Simulation summary

With r²SCAN+rVV10, we obtain for tetragonal CrB (110) in I4<sub>1</sub>/amd (5.1 Å film) (remark: doubtful) a calculated E<sub>g</sub> of 0.00 eV. When bulk CrB (orthorhombic, Bf type, Cmcm) is measured, the band gap is 0 eV (metallic, no gap).
With DFT-PBE, we obtain for Ti<sub>2</sub>N<sub>2</sub>O in Cc (remark: doubtful) an average electron effective mass of 1.60 mₑ.
Calculations on the N<sub>S</sub> defect (site 2 of 4) in SnPtS<sub>4</sub> in P3m1 (25% N) with HSEsol yield a calculated E<sub>LUMO</sub> − E<sub>HOMO</sub> of 0.000 eV.
With HSEsol, we obtain for HfZr<sub>2</sub>TiO<sub>8</sub> in I-42m (remark: doubtful: it includes the strain energy of another functional's geometry) an E<sub>mix</sub> (ref. HfZr<sub>3</sub>O<sub>8</sub> and HfTi<sub>3</sub>O<sub>8</sub>, both I-42m) of -23.23 meV/atom.
With DFT-r2SCAN, we obtain for the Mg<sub>Al</sub> defect in InAlPAs in Pmm2 (1 in 8) a lattice constant a of 4.086 angstrom, a lattice constant b of 4.113 angstrom, a unit-cell parameter c of 5.808 angstrom, a ⟨d⟩ from the doped site to its 4 NNs of 2.552 angstrom and a lattice volume change on a per-atom basis of 1.032 %.
Calculations on the (010) surface of Ga5P4As in Cm (3.9 Å film) with WC yield an electron affinity χ of 3.75 eV.
With DFT-PBE, we obtain for a neutral Hf-on-Co antisite (6-fold site) in Hf4Co7Ge6 in Im-3m (34-atom cell, from the pure elements) (remark: doubtful: it includes the strain energy of another functional's geometry) a formation energy E<sub>f</sub> of 1.77 eV.
With revPBE, we obtain for MgTi<sub>2</sub>O<sub>4</sub> in Cmcm an electronic density of states near the Fermi level (within about 0.4 eV) of 0.435 states/eV per atom.